First-principles data

With r2SCAN+rVV10, we obtain for a neutral tellurium-site vacancy in trigonal GeAs4Te7 (P-3m1, no. 164) (Wyck. 1b, frac. coords. 0 0 0.5, Te-rich environment) a net moment change of 0.0 μ_B. Calculations on a neutral barium-site vacancy in rhombohedral BiSrBa3O6 (R-3, no. 148) (μ_Ba at the Ba-rich limit) with r2SCAN yield a net moment change of 0.0 μ_B.